Computed values

The reaction [C6H5N]H* + LaCp3 → [C6H5N]La(C5H5)2* + CpH (LaCp3 = tris(cyclopentadienyl)lanthanum) at a full inhibitor layer of aniline (bound by aniline + OH* → C6H6N* + H2O; 4.2 per nm²), less one molecule per cell, on amorphous HfO2 surface with an OH density of 6.7 nm⁻² (1.19 nm² cell) was studied in r2SCAN+rVV10 (remark: one patch of a glass that a learned potential made), where its interatomic distance between the reacting hydrogen and carbon atoms at the transition state equals 1.20 Å, its interatomic distance between the reacting lanthanum and nitrogen atoms at the transition state equals 2.75 Å, its interatomic distance between the reacting nitrogen and hydrogen atoms at the transition state equals 1.70 Å, its shortest of 5 reacting La–C distances in the TS geometry equals 2.96 Å and its reacting La-C distance at the transition state, longest of 5 equals 3.19 Å.
Within transition-state theory on optB88-vdW//r2SCAN+rVV10, tricarbonyl(1,3-cyclohexadiene)ruthenium adsorbed on a full inhibitor layer of 3-hexyne (bound by hexyne → C6H9* + ½ H2; 2.8 per nm²) on TiN(100) (clean surface) (1.78 nm² cell, gas at 10 Pa) (remark: not checked against measurements; with estimated vibrations) is found to have a log10 of the fractional coverage of physisorbed or chemisorbed intact molecules in equilibrium with the gas at 250 °C, not counting reactions of -8.9.